DFT results

With PET-OMat-S (machine-learned potential), we obtain for monoclinic ordered Ca2Pd2Mg0.5Zn0.5 (space group C2/m) a formation energy of -0.68 eV atom⁻¹.

Calculations on tetragonal NbNiGe (space group P4/nmm) with SOGGA yield a formation energy of -0.57 eV atom⁻¹.

With MACE-MPA-0+D3(BJ) (machine-learned potential), we obtain for monoclinic CaOCl (space group C2/m) a formation energy of -2.47 eV atom⁻¹.

With HSE, we obtain for PdSnSb2 (space group Cmmm) a formation energy of -0.20 eV atom⁻¹.

With PET-OMat-S (machine-learned potential), we obtain for monoclinic ordered In0.5Ga0.5As (space group Cm) a formation energy of -0.27 eV atom⁻¹.

Calculations on tetragonal Cu2AlBSe4 (space group I-4) with GGA-PBEsol yield a formation energy of -0.36 eV atom⁻¹.

Calculations on cubic IrAsTe (space group P213) with GGA-PBEsol (remark: doubtful: two programs disagree under PBEsol) yield a formation energy of -0.46 eV atom⁻¹.

With PET-MAD-S 1.6 (machine-learned potential), we obtain for tetragonal CaHgF4 (space group P4/nmm) (periodic 2/2 multilayer) a formation energy of -2.95 eV atom⁻¹.

With optB88-vdW, we obtain for rhombohedral BiSnSbTe4 (space group R3m) (remark: doubtful: it includes the strain energy of another functional's geometry) a formation energy of -0.21 eV atom⁻¹.

With r²SCAN+D3(BJ)-ATM, we obtain for monoclinic TaNS (space group C2/m) a formation energy of -1.01 eV atom⁻¹.

Calculations on tetragonal Y2Hf2Ru3Ir (space group I4mm) with OFR2 (remark: doubtful: it includes the strain energy of another functional's geometry) yield a formation energy of -0.68 eV atom⁻¹.

With r²SCAN, we obtain for tetragonal PdAuAgSn (space group I-4m2) a formation energy of -0.19 eV atom⁻¹.